First-principles data

Formula  Functional  Remark  Result
Fm-3m SrF2(111) on Im-3m W(110)  r2SCAN+rVV10  an idealized interface; this method failed its lab check  inverse interface capacitance with relaxed ions -2.5 m²/F; added equivalent oxide thickness with relaxed ions -0.9 Å
cubic SiGe (110)/monoclinic Pb2O3 (100)  r2SCAN+rVV10 with HSE06 band edges  -  valence offset (film less substrate) 1.29 eV; conduction offset (film less substrate) 0.31 eV
Lu0.7Y0.3O1.5–GaN interface  r2SCAN with hybrid band edges  a learned potential made the glass; this method failed a lab check: barrier for electrons  electron barrier 1.304 eV
monoclinic Ga4GeO8 (001) grown on chalcopyrite CuInTe2 (110)  r2SCAN+rVV10  -  work of separation 0.91 J/m²; shortest distance across 2.03 Å; interface dipole 0.77 eV
monoclinic NbSe3 (10-1) grown on cubic C (110)  r2SCAN+rVV10  -  shortest distance across 2.05 Å
interface between TiSi and Si (001), with Zr segregation  r2SCAN with HSE06 band edges  this method failed its lab check  electron barrier 0.48 eV; hole barrier 0.64 eV
Aem2 Ta3S2(010) on F-43m BN(110)  r2SCAN+rVV10  -  shortest distance across 3.10 Å; interface dipole -0.01 eV
cubic Si (111)/cubic BAs (110)  r2SCAN+rVV10 with HSE06 band edges  -  valence offset (film less substrate) 0.16 eV; conduction offset (film less substrate) -0.48 eV